Computed values

We ran HSE06 on a neutral F interstitial in InGa3Se4Te2 [Cm] (30-atom cell) and found that its calculated largest gap near EF is 1.425 eV and its calculated energy gap between occupied and unoccupied states is 0.000 eV. When gallium replacing aluminum in hexagonal LaYPd4Al2 [P-6m2] (1 out of 8) is calculated with r2SCAN, the cell length a is 4.392 Å, the cell length c is 9.441 Å, the mean distance between the dopant and its 6 nearest neighbours is 2.637 Å and the per-atom volume change ΔV/V0 is -0.091 %. When orthorhombic Ba2SrTi3O9 [Cmm2] is calculated with HSE06, the calculated largest gap near EF is 3.287 eV and the calculated energy gap between occupied and unoccupied states is 3.287 eV. We ran PBEsol on a (101)-oriented tetragonal thorium nitride chloride surface [P4/nmm] (10.5 Å slab) (remark: doubtful: the cell's symmetry or starting geometry may have kept it from a lower structure) and found that its surface energy γ is 1.10 J m-2. We ran PBEsol+D3(BJ) on monoclinic K3MgZn2As3O12 [C2] (remark: doubtful: it includes the strain energy of another functional's geometry) and found that its mixing energy relative to KMgAsO4 and KZnAsO4 in the I-4 structure is -1.309 meV atom⁻¹. We ran PBEsol on silver replacing palladium (site 1 of 4) in tetragonal PtPd9Zn2 [P4/mmm] (1 out of 36) and found that its density of states within about 0.4 eV of the Fermi energy is 1.057 states/eV per atom. We ran SevenNet-l3i5 (machine-learned potential) on orthorhombic Fe4Co [Fmmm] and found that its cell volume per atom is 11.4 Å^3/atom. We ran HISS on hexagonal SrRh6SiAs3 [P-6m2] and found that its density of states within about 0.4 eV of the Fermi energy is 0.316 states/eV per atom. When neutral silver on the indium site in cubic YScAgIn [F-43m] (32-atom simulation cell) is calculated with PBEsol, the density of states within about 0.4 eV of the Fermi energy is 0.922 states/eV per atom. We ran PBEsol on neutral iridium on the titanium site in tetragonal LaTi2Ir2 [I4/mmm] (supercell size: 25 atoms, reference: pure elements) and found that its formation energy E_f is 0.87 eV. When orthorhombic ordered Cd0.25Hg0.75Te [Amm2] is calculated with MACE-MPA-0+D3(BJ) (machine-learned potential), the mixing energy relative to CdTe and HgTe in the P42/mnm structure is 0.687 meV atom⁻¹. We ran r2SCAN on a (101)-oriented tetragonal Ti5GaSb2 surface [I4/mcm] (6.9 Å slab) and found that its density of states within about 0.2 eV of the Fermi energy is 1.113 states/eV per atom. When gallium replacing germanium (site 4 of 4) in tetragonal Sn5Ge7 [P-4m2] (1 out of 14) is calculated with r2SCAN, the energy of substitution is -0.04 eV. When the neutral carbon self-interstitial in monoclinic Hf5Nb3CN7 [Pm] (32-atom simulation cell) is calculated with PBEsol, the density of states within about 0.4 eV of the Fermi energy is 0.338 states/eV per atom. We ran r2SCAN on monoclinic SrCa2YPd [P2/m] and found that its cell length a is 5.479 Å, its cell length b is 5.781 Å and its cell length c is 5.793 Å. We ran r2SCAN on a neutral vacant molybdenum site (site 2 of 4) in monoclinic TiMo7 [P2/m] (32-atom simulation cell) and found that its density of states within about 0.4 eV of the Fermi energy is 0.691 states/eV per atom.